Computed values

Q: What does r²SCAN molecular dynamics give for the recoil ejection of SO2 from the surface of single-layer MoS2 loaded with 5.7 nm⁻² of added O (kick along the outward normal to the group SO2 as a whole, which has 2 S-O and 1 S-Mo bonds to the surface and whose S lies 1.18 Å below the highest atom, 1.40 nm² cell at 0 K) (remark: not checked against measurements)?
A: The kinetic energy left in the outward centre-of-mass motion of SMoO6 once free of the surface, estimated for a recoil of 4.572 eV is 0.35 eV, the kinetic energy left in the outward centre-of-mass motion of SO3 once free of the surface, estimated for a recoil of 5.664 eV is 0.12 eV, the kinetic energy left in the outward centre-of-mass motion of SO3 once free of the surface, estimated for a recoil of 6.304 eV is 0.83 eV, the kinetic energy left in the outward centre-of-mass motion of SO3 once free of the surface, estimated for a recoil of 7.222 eV is 0.93 eV and the kinetic energy left in the outward centre-of-mass motion of SO3 once free of the surface, estimated for a recoil of 7.619 eV is 0.55 eV.